First-principles data

monoclinic AgGaAsBr (Cc, no. 9); WC (remark: doubtful); mean density of states in a window of roughly ±0.2 eV centred on E_F 0.008 states/eV per atom
orthorhombic NiGe, (001) surface, t_film = 8.6 Å; PBEsol; mean density of states in a window of roughly ±0.2 eV centred on E_F 0.494 states/eV per atom
monoclinic Hf₃S₅Te (Cm, no. 8); PBE+D3(BJ) (remark: doubtful); mean density of states in a window of roughly ±0.2 eV centred on E_F 0.103 states/eV per atom
corundum-type Ti₂O₃, (0001) surface, t_film = 4.6 Å; PBEsol; mean density of states in a window of roughly ±0.2 eV centred on E_F 0.615 states/eV per atom
cubic TiAg₃ (Pm-3m, no. 221), (111) surface, t_film = 4.7 Å; LDA; mean density of states in a window of roughly ±0.2 eV centred on E_F 1.242 states/eV per atom; DOS spin polarization near E_F 51.97 %; largest local magnetic moment (spin contribution) 1.025 μ_B
trigonal PbSi₂ (P3m1, no. 156); RPBE; mean density of states in a window of roughly ±0.2 eV centred on E_F 0.102 states/eV per atom
SrSnP (P4/nmm), (100) surface, 8.6 Å film; r2SCAN; mean density of states in a window of roughly ±0.2 eV centred on E_F 0.325 states/eV per atom
tetragonal W₄BO (I-4m2, no. 119), (100) surface, t_film = 4.4 Å; LDA; mean density of states in a window of roughly ±0.2 eV centred on E_F 0.639 states/eV per atom
monoclinic ordered W₀.₄Mo₀.₆ (C2/m, no. 12), (100) surface, t_film = 6.4 Å; PBE; mean density of states in a window of roughly ±0.2 eV centred on E_F 1.004 states/eV per atom
B2 NiAl (Pm-3m, no. 221); PBE; mean density of states in a window of roughly ±0.2 eV centred on E_F 0.420 states/eV per atom; avg. Fermi velocity v_F 6.998 10⁵ m/s
orthorhombic TiSi (Cmmm, no. 65), (100) surface, t_film = 9.1 Å; PBE; mean density of states in a window of roughly ±0.2 eV centred on E_F 0.841 states/eV per atom
PdNiGeSi (Pmc21), (010) surface, 12.1 Å film; PBEsol; mean density of states in a window of roughly ±0.2 eV centred on E_F 0.427 states/eV per atom